We ran r2SCAN on Al4N2PSb (Cm) and found that its mean distance from the Al site to its first shell of neighbours is 2.018 Å.

We ran r2SCAN on Na<sub>2</sub>Al<sub>2</sub>OSe<sub>3</sub> (C2) and found that its mean distance from the Al site to its first shell of neighbours is 1.759 Å.